r2SCAN meta-GGA run on MoPO4 (Cmcm, No. 63), at 15 GPa (remark: not the ground state) finished: a = 5.210 Å, unit cell dimension b = 7.293 Å, unit-cell parameter c = 6.549 Å, crystallographic density D_x = 5.096 g/cm3, nearest-neighbor distance averaged over all atoms = 1.610 Å
HSE06 hybrid DFT run on Mg3ZnV2O8 (R-3m, No. 166), uniaxial [0001] strain of -2.4% finished: largest local spin magnetic moment μ_spin = 1.091 μ_B
DFT (PBEsol) run on In4SiO8 (C2/m, No. 12), at 12 GPa (remark: doubtful) finished: directionally averaged hole effective mass (harmonic mean) = 3.538 m_e
EAM (force field) run on TaW5Mo4 (P4/mmm, No. 123), (001) plane strained biaxially by -1.5% finished: strain energy per atom = 11.21 meV per atom, mean in-plane stress (negative in compression) = -7.457 GPa
PET-MAD-S 1.6 (machine-learned potential) run on GaAl3BP5 (R3m, No. 160), (10-10) plane strained biaxially by +0.5% finished: V/N = 19 A^3/atom
r2SCAN meta-GGA run on Y2C3N6 (C2/m, No. 12), uniaxial [010] strain of -1% finished: average electron effective mass = 0.80 m_e
DFT (PBEsol) run on Pt5AlGe (P4/mmm, No. 123) finished: V/N = 15 A^3/atom
rVV10 run on CH3N3O2Se (P-1), -0.8% biaxial strain in the (010) plane finished: strain energy per atom = 0.133 meV per atom, mean in-plane stress (negative in compression) = -0.229 GPa
PET-OMat-S (machine-learned potential) run on MgTiN2 (P3m1) finished: lowest optical-branch frequency at the BZ center (negative for an imaginary mode) = 56.05 1/cm
PET-OMat-S (machine-learned potential) run on Zr6ZnSb2 (P-62m, No. 189) finished: enthalpy of formation = -0.5 eV/atom
MACE-MPA-0 (machine-learned potential) run on Hf3InO (Cmcm, No. 63), (001) plane strained biaxially by -1.5% finished: V/N = 17 A^3/atom
DFT (PBEsol) run on Ca2Ga2O5 (Ima2, No. 46), uniaxial [010] strain of +1.2% finished: median optical excitation energy = 8.652 eV, strain energy per atom = 0.869 meV per atom, uniaxial stress σ (positive in tension) = 2.038 GPa
WC run on Ca2PtNi3 (R-3m) finished: enthalpy of formation = -0.4 eV/atom
DFT (PBEsol) run on Zr2PdNiSi4 (Pm, No. 6) finished: V/N = 15 A^3/atom
HISS run on NiWS4 (P2/c, No. 13) finished: computed electronic band gap = 0.0 eV
mBEEF run on InGa2TeSe2 (P3m1, No. 156) finished: computed lowest direct bandgap = 0.697 eV
DFT-LDA run on CdGaPSe (R3m, No. 160) finished: computed lowest direct bandgap = 0.412 eV
SevenNet-l3i5 (machine-learned potential) run on Ba4Zn2PNAs2 (Pm, No. 6), (001) plane strained biaxially by -1.5%, remaining dimensions unchanged finished: strain energy per atom = 2.910 meV per atom, mean in-plane stress (negative in compression) = -1.061 GPa
DFT (PBEsol) run on IrRuZnGa (F-43m, No. 216) finished: enthalpy of formation = -0.2 eV/atom
MACE-MPA-0+D3(BJ) (machine-learned potential) run on Sr2LaRuO6 (P-1, No. 2) finished: V/N = 15 A^3/atom
SCAN run on InP (P63/mmc, No. 194) finished: N(E) within ~0.2 eV of E_F = 0.321 states/eV per atom, average Fermi velocity = 6.385 10⁵ m/s
DFT-LDA run on NbRu5Al4 (P4/mmm, No. 123) finished: computed electronic band gap = 0.0 eV
HSE06 hybrid DFT run on Ir2CoPdSi2 (P3m1), -1% biaxial strain in the (0001) plane finished: N(E) within ~0.4 eV of E_F = 0.279 states/eV per atom, spin polarization near the Fermi level = -7.03 %, largest local spin magnetic moment μ_spin = 2.235 μ_B
r2SCAN meta-GGA run on RbRuO3 (R-3m), on the lattice of KRuO3 finished: nearest-neighbor distance averaged over all atoms = 2.124 Å, mean Rb-site bond distance (CN = 6) = 2.859 Å